Calculated properties

| crystal | space group | case | method | remark | result |
|---|---|---|---|---|---|
| Ru₅CoNi₂ | I4/mmm | at 16 GPa | optB88-vdW | - | DOS within ~0.2 eV of E_F 1.135 states/eV per atom; degree of spin polarisation around E_F -5.05 %; maximum local spin moment 1.020 Bohr magnetons |
| RbCrSe₂ | R3̄m | spins parallel | HSE06 | - | magnetic moment per atom 0.75 Bohr magnetons per atom |
| FePtNi₄ | C2/m | - | PBEsol+DMFT | - | maximum PM-phase persistent d-shell moment 2.586 Bohr magnetons; largest instantaneous d-shell magnetic moment 2.801 Bohr magnetons |
| Pb₂SSe | P4/mmm | - | PET-OMAD-S (machine-learned potential) | - | average volume per atom 27.1 Å^3/atom |
| C₃H₃IN₂O₃ | P2₁/m | - | HSE06+D3(BJ) | - | calculated band gap 3.93 eV |
| ZnSnS₃ | R3̄ | - | HSE06+D3(BJ) | - | calculated lowest direct bandgap 2.392 eV |
| Ti2MnFe | P4/mmm | P4/mmm order with 67% unlike pairs | LDA | - | DOS within ~0.4 eV of E_F 0.799 states/eV per atom; maximum local spin moment 0.000 Bohr magnetons |
| W₂Pd₂AgAu | Imma | at 8 GPa | PET-OMat-S (machine-learned potential) | - | average volume per atom 15.6 Å^3/atom |
| In₂GeTe₄ | I4̄m2 | - | PBEsol | - | calculated band gap 0.00 eV |
| MgCdZn4O6 | P3 | -3% biaxial strain in the (0001) plane | HSE06 | - | calculated band gap 2.52 eV |
| PdPtNiGa | P4/nmm | - | HISS | - | average volume per atom 13.4 Å^3/atom |
| V₂NiAl₂B₂ | Cmmm | -3% biaxial strain in the (001) plane | r2SCAN | - | DOS within ~0.2 eV of E_F 0.554 states/eV per atom; half-trace of the in-plane stress tensor (compression negative) -12.58 GPa |
| C16H12Te2 | P21 | - | rVV10 | - | average volume per atom 11.6 Å^3/atom |
| CoGe₂ (cobalt digermanide) | I4/mmm | - | LDA | doubtful: it includes the strain energy of another functional's geometry | structural energy difference relative to the I4/mcm form 340.7 meV/atom |
| Ge₂Bi₂S₅ | - | two-dimensional crystal | GW (G₀W₀@r2SCAN) | - | calculated lowest direct bandgap 1.159 eV |
| Fe₆Co | R3̄m | at 4.5 GPa | HSE06 | - | DOS within ~0.2 eV of E_F 0.431 states/eV per atom; degree of spin polarisation around E_F -56.90 %; maximum local spin moment 2.988 Bohr magnetons |